BiIn2S4 (Imma)
functional: r2SCAN+rVV10
Drude plasma energy ħΩ_p: 3.16 eV
rms electron group velocity at EF: 6.28 ×10⁵ m/s
bulk resistivity × electron mean free path: 31.1 ×10⁻¹⁶ Ω m²
ħω_p,min: 2.75 eV
maximum Drude plasma frequency: 3.59 eV
product of resistivity and electron mean free path along the most favourable axis: 24.8 ×10⁻¹⁶ Ω m²

MgSc3Zn8 (P3m1)
functional: r2SCAN meta-GGA
Drude plasma energy ħΩ_p: 3.02 eV
rms electron group velocity at EF: 3.37 ×10⁵ m/s
bulk resistivity × electron mean free path: 19.8 ×10⁻¹⁶ Ω m²
ħω_p,min: 2.43 eV
maximum Drude plasma frequency: 3.28 eV
product of resistivity and electron mean free path along the most favourable axis: 17.3 ×10⁻¹⁶ Ω m²